{"compound": "H/Si(001)-(2×1) (fully covered apart from the reacting sites)", "system": "band of the antisymmetric Si-H stretch of SiH3 bonded to Ge (2 modes per cell) at the reacting site after the step Si2H6(g) → SiH3* + SiH3* (at the two atoms of one dimer (bare Si and bare Ge)), lateral cell size 2.4 nm²", "method": "GGA-PBEsol", "remark": "the product may have lower forms", "intensity-weighted average harmonic wavenumber [cm-1]": 2153}
{"compound": "3C-SiC", "space_group": "F-43m", "system": "interstitial H, 3C polytype, charge -1, Td symmetry, local vibrational mode: the only one, 3-fold degenerate", "method": "PBEsol at r2SCAN's lattice", "harmonic vibrational wavenumber [cm-1]": 1399}
{"compound": "α-cristobalite SiO2(101) surface with 4.9 single silanol groups per nm²", "system": "band of the Si-O stretch of OH bonded to Si (mixed with the bend of OH bonded to Si; motion of the slab's own bonds; 3 modes per cell) at the reacting site before the step O-H* + SiMe2(NMe2)2 → O-SiMe(NMe2)2* + CH4, lateral cell size 1.6 nm²", "method": "GGA-PBEsol", "remark": "such values missed their lab check in r2SCAN+rVV10", "intensity-weighted average harmonic wavenumber [cm-1]": 893}
{"compound": "bixbyite In2O3", "space_group": "Ia-3", "system": "point defect N_O, charge -1, C1 symmetry, local vibrational mode: the only one, mainly a stretch of In-N", "method": "HSE06 at r2SCAN's lattice", "remark": "its lab check passed, but had no case like this", "harmonic vibrational wavenumber [cm-1]": 701}
{"compound": "gaseous PtBr2⁻", "system": "doublet, anion of: platinum dibromide", "method": "ωB97X-D3(BJ)", "harmonic frequency ω_1 (of 4 modes, lowest first) [cm-1]": 46, "harmonic frequency ω_2 (of 4 modes, lowest first) [cm-1]": 63, "harmonic frequency ω_3 (of 4 modes, lowest first) [cm-1]": 199, "harmonic frequency ω_4 (of 4 modes, lowest first) [cm-1]": 254}
{"compound": "o-HfO2", "space_group": "Pca2_1", "system": "point defect H_i, charge +1, C1 symmetry, local vibrational mode: the highest of 3, mainly a stretch of O-H", "method": "PBEsol at r2SCAN's lattice", "harmonic vibrational wavenumber [cm-1]": 3354}
{"compound": "beta-Si3N4", "system": "C_N–O_i, charge +1, Cs symmetry, local vibrational mode: the highest of 2, mainly a stretch of O-C", "method": "PBEsol at r2SCAN's lattice", "harmonic vibrational wavenumber [cm-1]": 1662}
{"compound": "fluorinated α-Al2O3(0001), with 15.3 bridging F per nm²", "system": "band of the skeletal bend at Al bonded to three F and three O (mixed with the symmetric Al-F stretch of F bonded to two Al; motion of the slab's own bonds; one mode per cell), 1.4 nm² cell", "method": "r2SCAN+rVV10", "remark": "such values missed their lab check in r2SCAN+rVV10; less sure, as it couples to atoms that were held", "ω_harm [cm-1]": 744}